Computed values

compound; space group; functional; remark; result
Pd16Se7; I-43m; r2SCAN meta-GGA; -; "plasma energy 1.99 eV; rms band velocity at the Fermi level 1.95 ×10⁵ m/s; figure of merit ρ0λ 26.1 ×10⁻¹⁶ Ω m²"
C3H2K2O5; P21/c; HSE06 hybrid DFT; -; "calculated minimum vertical gap between the valence and conduction bands 6.69 eV; calculated SOC-corrected band gap 6.64 eV"
Nb₂Ni₂Pt; P4/mbm; r2SCAN meta-GGA; -; ρλ along the worst axis 19.8 ×10⁻¹⁶ Ω m²
Cs₂PO₄; P2₁/m; r2SCAN+rVV10; -; volume magnetization μ0M 0.076 T
NiInGaO₄; Imma; r2SCAN+U; -; "gallium 4s occupation number per atom 0.5; occupied Ga 4s band centre relative to the VBM -6.19 eV; gallium 4p occupation number per atom 0.7; occupied Ga 4p band centre relative to the VBM -3.98 eV; oxygen 2p occupation number per atom 5.0; occupied O 2p band centre relative to the VBM -2.95 eV"
LiPbGdSe3; C2/m; HSE06 hybrid DFT; -; calculated bandgap 2.03 eV
Y₄RuIr; P2₁/c; r2SCAN meta-GGA; -; volume 26.3 Å^3/atom
Tm₃Fe₂Ge₃; Cmcm; r2SCAN meta-GGA; -; "Tm 5d projected DOS at the Fermi level (states/eV per Tm atom) 0.39; Fe 3d projected DOS at the Fermi level (states/eV per Fe atom) 0.96; Ge 4s projected DOS at the Fermi level (states/eV per Ge atom) 0.010; Ge 4p projected DOS at the Fermi level (states/eV per Ge atom) 0.11"
KAlAs2O7; P-1; r2SCAN meta-GGA; -; "single-crystal elastic constant C11 141 GPa; single-crystal elastic constant C12 45.7 GPa; single-crystal elastic constant C13 15.2 GPa; single-crystal elastic constant C22 144 GPa; single-crystal elastic constant C23 25.2 GPa; single-crystal elastic constant C33 107 GPa"
Cs3AuS2; R-3c; r2SCAN+rVV10; -; "cesium 5p occupation number per atom 6.0; occupied Cs 5p band centre relative to the VBM -8.53 eV; gold 5d occupation number per atom 9.6; occupied Au 5d band centre relative to the VBM -3.25 eV; sulfur 3p occupation number per atom 5.2; occupied S 3p band centre relative to the VBM -1.36 eV"
PbV₂O₆; Pnma; r2SCAN shifted to the HSE06 gap; -; "n(0) 2.38; ion-clamped dielectric constant 5.68; refractive index at a wavelength of 589 nm 2.51; optical birefringence (λ → ∞) 0.180; birefringence Δn at 589 nm 0.198; Abbe's number 14"
HoAu3Al7; R-3c; r2SCAN meta-GGA; -; "mean Bader charge on holmium atoms 1.64 e; mean Bader charge on gold atoms -3.73 e; mean Bader charge on aluminum atoms 1.36 e"
Rh₂InSn₂; Pmmn; r2SCAN meta-GGA; -; "minimum Rh–Sn interatomic distance 2.71 Å; minimum Rh–In interatomic distance 2.73 Å"
Eu₃Y(PO₄)₄; Cm; HSE06 hybrid DFT; -; calculated bandgap 3.26 eV
ErCoO₃; Pnma; HSE06 hybrid DFT; 4f levels left out; calculated minimum vertical gap between the valence and conduction bands 3.24 eV
Sc3Hf3NbN8; R-3m; r2SCAN meta-GGA; -; "Sc 3d projected DOS at the Fermi level (states/eV per Sc atom) 0.25; Hf 5d projected DOS at the Fermi level (states/eV per Hf atom) 0.25; Nb 4d projected DOS at the Fermi level (states/eV per Nb atom) 0.28; N 2p projected DOS at the Fermi level (states/eV per N atom) 0.060"
Sr2Pd4CuSn3; P-4m2; r2SCAN meta-GGA; -; ρλ along the worst axis 27.1 ×10⁻¹⁶ Ω m²
ScPd₆Ga₂; C2/m; r2SCAN meta-GGA; -; "mean Bader charge on scandium atoms 1.64 e; mean Bader charge on palladium atoms -0.44 e; mean Bader charge on gallium atoms 0.50 e"
MgCo₅(P₂O₇)₄; P1; r2SCAN+U; -; "mean Bader charge on magnesium atoms 1.79 e; mean Bader charge on cobalt atoms 1.75 e; mean Bader charge on phosphorus atoms 3.88 e; mean Bader charge on oxygen atoms -1.49 e"
LaY₃Rh₄; R3̄m; r2SCAN meta-GGA; -; "reflectivity (450 nm) 40 %; reflectivity (550 nm) 41 %; reflectivity (633 nm) 51 %; reflectivity (650 nm) 53 %"
YZnGa₂; Cmcm; r2SCAN meta-GGA; -; calculated bandgap 0.00 eV
MgAg5Ga2; I4/mmm; r2SCAN meta-GGA; -; "lightness (L*) 92; a* value -2; CIELAB yellow-blue coordinate b* 16; CIELAB chroma C* 16"
Tm3Rh3Ga8; Immm; r2SCAN meta-GGA; -; volume 17.4 Å^3/atom
Sc2TiIn3; Cmmm; r2SCAN meta-GGA; -; "⟨V_Bader⟩(Sc) 13.6 Å3; ⟨V_Bader⟩(Ti) 15.0 Å3; ⟨V_Bader⟩(In) 28.4 Å3"
hexagonal NiTe; -; r2SCAN meta-GGA; -; "absorption cross section per unit volume of a small sphere in water from 400 to 700 nm 26 μm²/μm³; absorption cross section per unit volume of a small sphere in water from 700 to 1350 nm 4.2 μm²/μm³"
BaPd₄Ag₂; I4/mmm; r2SCAN meta-GGA; -; "interband ε2 at 0.5 eV 39; interband ε2 at 0.75 eV 37; interband ε2 at 1 eV 27; interband ε2 at 1.25 eV 22; interband ε2 at 1.5 eV 17; interband ε2 at 2 eV 13"
FePtSbO₆; P3̄1c; r2SCAN+U; -; "slope of Eg versus pressure 16.0 meV/GPa; calculated V(dE_g/dV) -2.93 eV; calculated V(∂Eg^dir/∂V) -3.19 eV; log-log slope of magnetic moment versus volume 0.02; bulk modulus under hydrostatic loading 183 GPa"
TlMnBr₂Cl; P4/mmm; r2SCAN+U+rVV10; -; "thallium 6s occupation number per atom 2.0; occupied Tl 6s band centre relative to the VBM -3.40 eV; thallium 6p occupation number per atom 0.7; manganese 3d occupation number per atom 5.2; occupied Mn 3d band centre relative to the VBM -2.70 eV; bromine 4p occupation number per atom 5.5"
AlTe; P6̄m2; r2SCAN+rVV10; -; "ratio of bulk modulus to shear modulus 1.59; longitudinal speed of sound 3.35 km/s; shear sound velocity 1.96 km/s; average sound velocity 2.17 km/s; Debye temperature 205 K; minimal lattice thermal conductivity (k_min) 0.41 W/mK"
Rh₃In₃Sn; R3̄m; r2SCAN meta-GGA; -; "rhodium 4d occupation number per atom 8.5; centre of gravity of the occupied Rh 4d states with respect to the Fermi energy -2.66 eV; indium 5s occupation number per atom 1.0; centre of gravity of the occupied In 5s states with respect to the Fermi energy -6.79 eV; indium 5p occupation number per atom 2.0; centre of gravity of the occupied In 5p states with respect to the Fermi energy -4.04 eV"
RuPt; R-3m; r2SCAN meta-GGA; -; average interband ε₂ between 800 and 2500 nm 87
Tm2Ni2In; Cmmm; r2SCAN meta-GGA; -; "mean Bader charge on thulium atoms 1.48 e; mean Bader charge on nickel atoms -1.06 e; mean Bader charge on indium atoms -0.84 e"